FeMoO4Cl (P4/nmm): theory against experiment

Néel temperature
- calculated, r²SCAN+U: 46 K
- expt.: 69.2 K (tetragonal layered, 3D ordering, Mössbauer spectroscopy)
- expt.: 70 K (tetragonal layered, approximate, neutron powder diffraction)